Computed values

Within HSE06, Au substituting for Si (10-fold site) in Ta5Si3 (Fmmm) (1 in 12) is found to have a mean density of states in a window of roughly ±0.4 eV centred on EF of 0.238 states/eV per atom.
A neutral Zr-on-Hf antisite in Hf2ZrSn2Se10 (P-1) (30-atom cell) was studied in OFR2, where its mean density of states in a window of roughly ±0.4 eV centred on EF equals 0.259 states/eV per atom.
Sr on the Ba site in tetragonal Ba2Au4AlGe3 (barium gold aluminum germanide) (P-4m2) (x_Sr = 12.5%) was studied in WC, where its mean density of states in a window of roughly ±0.4 eV centred on EF equals 0.436 states/eV per atom.
A neutral Nb-on-Pd antisite (site 2 of 4) in Hf2NbPd9 (P4/mmm) (24-atom cell) was studied in r2SCAN+SOC, where its mean density of states in a window of roughly ±0.4 eV centred on EF equals 0.569 states/eV per atom.
Within LDA, Ge on the Sn site in trigonal Ca3ZnAl3Sn2 intermetallic (P31m) (substituted fraction x = 1/12) is found to have a mean density of states in a window of roughly ±0.4 eV centred on EF of 0.352 states/eV per atom.
Within r2SCAN, In on the Au site in tetragonal BaMgAu2Ga intermetallic (I-4m2) (substituted fraction x = 1/10) is found to have a mean density of states in a window of roughly ±0.4 eV centred on EF of 0.516 states/eV per atom.
The neutral Ir vacancy in cubic IrPd7 intermetallic (Fm-3m) (periodic cell with 32 atoms) was studied in r2SCAN, where its mean density of states in a window of roughly ±0.4 eV centred on EF equals 1.635 states/eV per atom.
Neutral Zn on the Y site (next to 4 Cu, 3 Ga and 1 Zn) in rhombohedral Y4Cu2ZnGa intermetallic (R-3m) (periodic cell with 32 atoms) was studied in HSE06, where its mean density of states in a window of roughly ±0.4 eV centred on EF equals 0.513 states/eV per atom.